Calculated properties

Within HSE06 on r2SCAN geometries, an O atom (bonded to 2 Ga and 1 Zn; 3.01 Å from the defect) at an O vacancy with one H 2.6 Å away (charge -1; as H on metal; the missing O was bonded to 3 Ga; the metals nearest to the vacant site are Ga at 1.4 Å, Ga at 1.6 Å, Ga at 2.2 Å, Ga at 3.4 Å and Zn at 3.4 Å) in amorphous Ga-Zn mixed oxide with a molar Ga-to-Zn ratio of 2:1 (remark: such values missed their lab check; a learned potential made the glass; metals trap two of the electrons) is found to have an electric quadrupole coupling constant C_Q of the O-17 nucleus of 5.89 MHz.
Within HSE06 on r2SCAN geometries, an O atom (bonded to 3 In and 1 Zn; to 4 In without the defect; 2.74 Å from the defect) at an O vacancy holding one H (charge -1; as H on metal; the missing O was bonded to 2 In and 1 Zn; nearest metals In at 1.4 Å, In at 2.0 Å, Zn at 3.1 Å, Zn at 3.2 Å and In at 3.7 Å) in amorphous In-Zn oxide (In:Zn = 2:1) (remark: such values missed their lab check; a learned potential made the glass; metals trap two of the electrons, and in HSE06 such forms are almost never as stable as charge +1; includes a lasting rearrangement of the glass; the sign means little, as η is near 1) is found to have an electric quadrupole coupling constant C_Q of the O-17 nucleus of -1.74 MHz.
An O atom (bonded to 4 Zn; 2.77 Å from the defect) at interstitial H (charge -1; as H on metal; nearest metals Zn at 1.6 Å, Zn at 1.9 Å, In at 2.2 Å, Zn at 3.0 Å and Zn at 3.1 Å) in amorphous In-Zn mixed oxide with a molar In-to-Zn ratio of 1:3 was studied in LAK on r2SCAN geometries (remark: such values missed their lab check; a learned potential made the glass; usually not the lowest form at this charge), where its electric quadrupole coupling constant C_Q of the O-17 nucleus equals 1.57 MHz.
An O atom (bonded to 3 Ga; 3.52 Å from the defect) at interstitial H (charge -1; as a hydroxyl; nearest metals Ga at 2.2 Å, Ga at 2.3 Å, In at 2.7 Å, Ga at 3.3 Å and Ga at 3.6 Å) in amorphous In-Ga mixed oxide with a molar In-to-Ga ratio of 1:5 was studied in LAK on r2SCAN geometries (remark: such values missed their lab check; a learned potential made the glass; the structure isn't a minimum in HSE06; it may ionize in a larger cell; metals trap two of the electrons, and in HSE06 such forms are almost never as stable as charge +1), where its electric quadrupole coupling constant C_Q of the O-17 nucleus equals 3.77 MHz.